First-principles data

We ran SCAN on a neutral V_Ba center in BaRh2P2 (I4/mmm) (25-atom cell, from the pure elements) (remark: doubtful: it includes the strain energy of another functional's geometry) and found that its formation energy is 2.41 eV. When a (110)-oriented surface of Sr2PdAg (P4/mmm) (5.3 Å film) is calculated with PET-OMAD-S (machine-learned potential), the surface energy is 0.44 J/m². When ZrTi6VN4 (Amm2) is calculated with AM05, the density of states within about 0.4 eV of the Fermi level is 0.551 states/eV per atom. When a (100)-oriented surface of Ru3Al2B2 (Cmmm) (4.5 Å film) is calculated with HSE06 hybrid DFT, the calculated band gap is 0.00 eV. We ran r2SCAN meta-GGA on a Se_O center (3-fold site) in Ba3WO6 (C2/m) (1 in 24) and found that its lattice constant a is 10.46 Å, its lattice constant b is 6.015 Å, its lattice constant c is 6.521 Å, its mean distance from the doped site to its nearest neighbour is 2.745 Å and its change in volume per atom is 4.928 %. We ran DFT (PBEsol) on a (110) film of SrCa4Mg (about 8 Å thick (on the ordered crystal's own axes), with Cd for the outermost Ca) and found that its mean distance to the nearest neighbour is 3.214 Å, its height between the outermost atoms is 5.681 Å and its distance from a replaced site to the nearest atom of the rest of the film is 2.920 Å. We ran r2SCAN meta-GGA on Sn substituting for Mg in Mg2PdNi (P4/mmm) (1 in 16) and found that its lattice constant a is 4.240 Å, its lattice constant c is 3.307 Å, its mean distance from the doped site to its 12 nearest neighbours is 2.795 Å and its change in volume per atom is 0.786 %. We ran r2SCAN+SOC on a Sr_Y center in Y2ZrRh3 (P-3m1) (1 in 12) and found that its substitution energy is 1.59 eV. We ran r2SCANh on a Ga_Ag center in 3R-AgInO2 (1 in 7) and found that its calculated widest gap near the Fermi level is 0.975 eV and its calculated gap between filled and empty levels is 0.975 eV. In the lab, undoped AgInO2 (α, delafossite, R-3m) shows a band gap of 1.92 eV. When YScTa2Ir4P4 (Pm) is calculated with DFT (PBEsol), the volume is 17.6 Å³ per atom. We ran optB86b-vdW on a neutral Sc vacancy (site 1 of 2) in Sc2GaAl3N6 (P3m1) (48-atom cell, from the pure elements) (remark: doubtful: it includes the strain energy of another functional's geometry) and found that its formation energy is 8.72 eV. When a Zn_Ga center (site 3 of 6) in Ga6P5Sb (P3m1) (1 in 18) is calculated with SOGGA, the substitution energy is 0.30 eV.